hybrid DFT (HSE06) run on La6In2N in Fm-3m, no. 225, (111) face, 11.6-Å-thick slab (remark: doubtful: it includes the strain energy of another functional's geometry) finished: surface energy per unit area = 0.81 J/m^2
r2SCAN+D3(BJ) run on SrCaI4 in P2/m, no. 10 finished: hole conductivity effective mass (directional harmonic mean) = 0.779 m_0
r2SCAN+D3(BJ) run on AgI in P63mc, no. 186, v(I)^0 center (site 2 of 2), I-rich limit, 32-atom supercell finished: defect formation energy = 3.08 eV
DFT (r2SCAN) run on η2-AlCu, Pd(Cu) center (site 2 of 3), 1 out of 15 finished: near-Fermi-level density of states (DOS, window half-width ≈ 0.4 eV) = 0.192 states/eV per atom
N12 run on kieserite-type H2MnSeO5, Bi(Mn) center, 1 out of 4 (remark: not the ground state) finished: total spin magnetic moment of the cell = 16 μ_B, maximum local spin moment = 4.462 μ_B
vdW-DF-cx run on Bi2InSb3Te9 in P3m1, Pb substituting for Bi (site 1 of 2), 1 in 6 finished: calculated HOMO-LUMO energy gap ΔEHL = 0.000 eV
DFT (PBEsol) run on Zr3Ti2N5 in Immm, no. 71, (010) face, 4.4-Å-thick slab (remark: doubtful) finished: near-Fermi-level density of states (DOS, window half-width ≈ 0.2 eV) = 0.451 states/eV per atom
DFT (LDA) run on Ti2ZnN MAX phase, Mo(Zn) center, 1 out of 8 finished: near-Fermi-level density of states (DOS, window half-width ≈ 0.4 eV) = 0.644 states/eV per atom
DFT (PBEsol) run on Nb2AuC in R3m, no. 160 finished: K0 = 210 GPa
r2SCAN+D3(BJ)-ATM run on InGaSe3 in Cc, no. 9, (010) face, 6.0-Å-thick slab finished: surface energy per unit area = 0.43 J/m^2
DFT (r2SCAN) run on In7PAs4Sb2 in P1, no. 1, As(Sb)^0 center (site 1 of 2), 28-atom supercell finished: average displacement of first-nearest-neighbor atoms away from the defect site = -0.134 angstrom, maximum host-atom displacement = 0.158 angstrom
DFT (LDA) run on Ag2CdSnS2Se2 in Fmm2, no. 42 finished: K0 = 62 GPa
hybrid DFT (HSE06) run on Ag7Cu2 in P-1, (100) surface, 9.6 Å film (remark: doubtful: it includes the strain energy of another functional's geometry) finished: surface energy per unit area = 1.01 J/m^2
DFT (LDA) run on GaAl4P2As3 in I-4m2, neutral As vacancy (site 2 of 2), 50-atom cell, from the pure elements (remark: doubtful: it includes the strain energy of another functional's geometry) finished: defect formation energy = 4.05 eV
hybrid DFT (HSE06) run on TlCO2H in Pnna, (001) surface, 8.7 Å film finished: film thickness (nucleus to nucleus) = 7.703 angstrom, minimum distance between any two atoms = 1.108 angstrom
AM05 run on CdInPS in R3m, (11-20) surface, 4.1 Å film finished: surface energy per unit area = 0.41 J/m^2
DFT (r2SCAN) run on MgHfAs2 in R3m finished: lattice parameter a = 3.844 angstrom, lattice parameter c = 19.58 angstrom, density = 7.010 g/cm^3, nearest-neighbor distance averaged over all atoms = 2.725 angstrom, minimum distance between any two atoms = 2.708 angstrom
EV93 run on Y2VAsO8 in I-4m2, no. 119, (100) face, 7.1-Å-thick slab finished: EA = 3.24 eV
r2SCAN+rVV10 run on Ni3Sn-type Ti3In finished: near-Fermi-level density of states (DOS, window half-width ≈ 0.4 eV) = 1.109 states/eV per atom
DFT (r2SCAN) run on Sc2TaNbO8 in Immm finished: calculated largest eigenvalue gap in the neighborhood of the Fermi level = 2.679 eV, calculated HOMO-LUMO energy gap ΔEHL = 2.679 eV
DFT (PBEsol) run on Gd2Ti2O7 in Fd-3m, no. 227, Lu(Gd) center, 1 out of 8 finished: total spin magnetic moment of the cell = 49 μ_B, maximum local spin moment = 6.750 μ_B
EAM (force field) run on Ag3Cu4 in Cm, no. 8 (remark: without LO-TO splitting) finished: maximum zone-center phonon frequency (no LO-TO splitting) = 241 cm^-1
DFT (r2SCAN) run on KGeO6I in P312, no. 149 finished: volume per atom = 14.7 Å3/atom
SCAN+rVV10 run on ReSeTe, Sb substituting for Se (site 1 of 2) in a sheet, 1 in 12 finished: work function = 4.90 eV
DFT (r2SCAN) run on SnClI in Pnma, no. 62, Sn(Cl)^0 center, 24-atom supercell finished: calculated largest eigenvalue gap in the neighborhood of the Fermi level = 0.842 eV, calculated HOMO-LUMO energy gap ΔEHL = 0.000 eV
DFT (r2SCAN) run on BaIn2Po4 in I422, no. 97 finished: heat of formation = -0.78 eV per atom
DFT (LDA) run on MgIn2Ga9 in P4/mmm, no. 123, Pb(In) center, 1 out of 8 finished: near-Fermi-level density of states (DOS, window half-width ≈ 0.4 eV) = 0.384 states/eV per atom
rVV10 run on cinnabar-type CdTe, Nb(Cd) center, 1 out of 12 (remark: doubtful: the moment doesn't fit the electron count, so bands are partly filled on this k-mesh) finished: total spin magnetic moment of the cell = 1.556 μ_B, maximum local spin moment = 1.065 μ_B
SCAN+rVV10 run on Zn2SnO4 in Cmmm, no. 65 finished: calculated VBM–CBM gap = 1.20 eV
HISS run on Sr2ZrAlO6 in Fm-3m, no. 225 finished: near-Fermi-level density of states (DOS, window half-width ≈ 0.4 eV) = 0.361 states/eV per atom
DFT (r2SCAN) run on MgCd2SSe2 in Immm, (010) surface, 11.0 Å film finished: calculated VBM–CBM gap = 1.09 eV
DFT (r2SCAN) run on Zr2V3IrGa2 in Imm2, no. 44 (remark: doubtful) finished: magnetic moment per atom = 0.12 μ_B/atom